DFT results

a-TiO$_2$ (4.1 OH/nm²), tetrakis(dimethylamido)titanium adsorbed on a full inhibitor layer of butanethiol (bound by BuSH + OH* → C4H9S* + H2O; 2.7 per nm²), less one molecule per cell,, surface cell area 1.46 nm²
functional: rev-vdW-DF2//r2SCAN+rVV10
remark: not checked against measurements; one patch of a glass that a learned potential made
molecular adsorption energy (negative if bound): -1.32 eV

clean Mo(110), MoOF4 adsorbed on a full inhibitor layer of (dimethylamino)trimethylsilane (bound by SiMe3(NMe2) → SiC5H14N* + ½ H2; 2.0 per nm²), less one molecule per cell,, surface cell area 1.54 nm²
functional: rev-vdW-DF2//r2SCAN+rVV10
remark: not checked against measurements; its electronic state is in doubt
molecular adsorption energy (negative if bound): -3.82 eV

clean Cu(111), RuO4 adsorbed on a full inhibitor layer of CF3COOH (bound by CF3COOH → C2O2F3* + ½ H2; 6.1 per nm²), less one molecule per cell,, surface cell area 1.48 nm²
functional: r2SCAN+rVV10
remark: not checked against measurements; the inhibitors move aside, over an unknown barrier
molecular adsorption energy (negative if bound): -3.52 eV

methylated amorphous SiO2 (a model of SiOCH), with 2.8 Si-CH3 and 1.4 OH per nm², butanethiol adsorbed, 1.45 nm² cell
functional: r2SCAN+rVV10
remark: not checked against measurements; one patch of a glass that a learned potential made; the slab may have a lower form
molecular adsorption energy (negative if bound): -0.76 eV

bare TiN(100) surface, tetrakis(dimethylamido)molybdenum adsorbed on a full inhibitor layer of butanethiol (bound by BuSH → C4H9S* + ½ H2; 5.6 per nm²), less one molecule per cell,, surface cell area 1.78 nm²
functional: rev-vdW-DF2//r2SCAN+rVV10
remark: not checked against measurements; its electronic state is in doubt; the reference layer relaxed to a lower form
molecular adsorption energy (negative if bound): -0.66 eV

bare Ru(0001), tetrakis(tert-butoxo)hafnium adsorbed on a full inhibitor layer of bis(dimethylamino)dimethylsilane (bound by SiMe2(NMe2)2 → SiC6H17N2* + ½ H2; 1.9 per nm²), less one molecule per cell,, 1.57 nm² cell
functional: r2SCAN+rVV10
remark: not checked against measurements
molecular adsorption energy (negative if bound): -1.44 eV

bare C54-phase TiSi$_2$(001), MoCl5 adsorbed on a full inhibitor layer of acetylacetone (enol) (bound by Hacac → C5H7O2* + H*; 2.6 per nm²), less one molecule per cell,, surface cell area 1.57 nm²
functional: optB88-vdW//r2SCAN+rVV10
remark: not checked against measurements; includes a rearrangement of the surface; the slab has a lower form
molecular adsorption energy (negative if bound): -5.36 eV

clean W(110), isopropoxodimethylaluminium adsorbed on a full inhibitor layer of aniline (bound by aniline → C6H6N* + ½ H2; 2.0 per nm²), less one molecule per cell,, surface cell area 1.48 nm²
functional: rev-vdW-DF2//r2SCAN+rVV10
remark: not checked against measurements
molecular adsorption energy (negative if bound): -2.30 eV

amorphous MoO$_3$ with 4.1 OH/nm² (model of the native oxide on Mo), MoO2Cl2 adsorbed on a full inhibitor layer of 3-hexyne (bound by hexyne + H* → C6H11*; 2.7 per nm²), less one molecule per cell,, surface cell area 1.46 nm²
functional: optB88-vdW//r2SCAN+rVV10
remark: not checked against measurements; one patch of a glass that a learned potential made
molecular adsorption energy (negative if bound): -0.77 eV

a-Al$_2$O$_3$ (7.2 OH/nm²), tetrakis(dimethylamido)molybdenum adsorbed on a full inhibitor layer of bis(dimethylamino)dimethylsilane (bound by SiMe2(NMe2)2 + H* → SiC4H12N* + C2H7N; 1.8 per nm²), less one molecule per cell,, surface cell area 1.11 nm²
functional: optB88-vdW//r2SCAN+rVV10
remark: not checked against measurements; includes a rearrangement of the surface; its electronic state is in doubt; one patch of a glass that a learned potential made; the slab has a lower form
molecular adsorption energy (negative if bound): -1.58 eV

model native oxide of Cu: Cu$_2$O(100), bridging OH coverage 5.6 per nm², MoCl5 adsorbed, surface cell area 1.43 nm²
functional: HSE06-D3(BJ)//r2SCAN+rVV10
remark: not checked against measurements; an electron probably moves on adsorption; includes a rearrangement of the surface; its electronic state is in doubt
molecular adsorption energy (negative if bound): -2.59 eV

hydroxylated m-ZrO$_2$(-111) with 4.5 bridging OH/nm², tetrakis(dimethylamido)zirconium adsorbed on a full inhibitor layer of (dimethylamino)trimethylsilane (bound by SiMe3(NMe2) + H* → SiC3H9* + C2H7N; 3.0 per nm²), less one molecule per cell,, surface cell area 1.33 nm²
functional: HSE06-D3(BJ)//r2SCAN+rVV10
remark: not checked against measurements; includes a rearrangement of the surface
molecular adsorption energy (negative if bound): -1.34 eV